Calculations on a (10-10) slab of scandium aluminum oxide ScAl3O6 (space group P-3m1) (8.2 Å thick film) with GGA-PBE yield a γ_surf of 1.1 J/m2.